First-principles data

Compound  Symmetry  Theory  Remark  Mixing energy relative to TiSe2 and TiS2 in the P-3m1 structure [meV atom⁻¹]
Ti3SeS5  P31m  DFT (LDA)  doubtful: it includes the strain energy of another functional's geometry  0.276